First-principles data

The reaction GeH4(g) + H* → GeH3* + H2(g) (exchange with a surface group; the molecule's Ge atom gives one of its own H atoms to the leaving group, and takes the surface's) at a surface Si atom on H-covered Si(001)-2×1, with one P atom just under the site (lateral cell area of 2.36 nm²) was studied in RPBE//r2SCAN+rVV10 (remark: not checked against measurements), where its energy of adsorption before reaction, with negative values for bound states equals 0.18 eV and its reaction energy at the most stable site found, from separated reactants to separated products equals -0.03 eV.
Off-center H on Nb's site in Nb (Im-3m) was studied in r2SCAN meta-GGA, where its relaxation volume in a 216-site supercell equals -7.2 Å^3, its shortest defect–Nb distance equals 1.94 angstrom, its off-center displacement of the H defect atom equals 1.44 angstrom and its Q<sub>Bader</sub>(H), defect atom equals -0.59 e.
the surface reaction CH<sub>3</sub>C(CH<sub>3</sub>)N_ads → CH<sub>3</sub>C(CH<sub>2</sub>)N_ads + H_ads on single-crystal W(110) was studied in rev-vdW-DF2 (remark: this method missed its lab check), where its E<sub>a</sub> from the adsorbed reactant equals 0.57 eV.
Al(Me-amd)(C<sub>2</sub>H<sub>5</sub>)* → Al(C<sub>2</sub>H<sub>5</sub>)* + Me-amd* on Al/Ni-terminated NiAl(110) (Me-amd: N,N'-dimethylacetamidinate) was studied in optB88-vdW//rev-vdW-DF2 (remark: this method puts whole depositions too far uphill), where its reaction energy for separately adsorbed reactants and products equals 0.46 eV.
Within HSE06 on r2SCAN+rVV10 geometries, a free-standing (110) slab of tetragonal (P42/nmc) HfO<sub>2</sub> with 6 cation layers (hkl for a 3.6 × 3.6 × 5.2 Å cell, ε<sub>biax</sub> = -1.5%, bare) (remark: this method missed its lab check; it may have no barrier to the lower form; only metastable; the k-mesh can miss a band edge) is found to have a depth of the bulk valence band maximum below the average of the two surface vacuum levels of 9.14 eV.
Within DFT-LDA, polar orthorhombic (Pca21) Hf0.5Zr0.5O2 with Mg on 3.12% of the cation sites and compensating vacancies on 1.56% of the O sites ((001) film at -2% biaxial strain, one quasi-random Zr16Hf15MgO63 cell, uniform polarization reversal with oxygen crossing the cation planes, through Pbcm) (remark: not checked against measurements) is found to have a ΔE<sub>sw</sub> (switching barrier) of 127.1 meV per formula unit, an energy offset of the reversed-polarization state from the starting state, without dopant migration of 0.6 meV per formula unit and a ½ΔP on switching, c-axis component of 66.1 μC cm⁻².
Within DLPNO-CCSD(T)/CBS//B3LYP-D4 plus ωB97M-V/SMD solvation, the aqueous reaction Ge(OH)<sub>3</sub>-OH + HF (Ge-O bond cleavage) (extra explicit waters: 3, etchant: 1 M, mechanism: associative) (remark: this method missed its lab check; in ωB97M-V/SMD it lies below a neighboring minimum, so is no barrier from that side) is found to have a Gibbs free energy change from the isolated reactants to the second transition state (hydrogen transfer) at 25 °C of 30.2 kJ/mol.
The reaction Zn (adatom) + Ga (top layer) → Zn (top layer) + Ga (adatom) (an adatom's exchange into the top layer) on GaN(10-10) surface without adsorbates (lateral cell area of 1.32 nm²) was studied in r2SCAN+rVV10, where its zero-point vibrational energy correction to the barrier height equals -0.02 eV and its difference in zero-point energy between products and reactants (products minus reactants) equals 0.00 eV.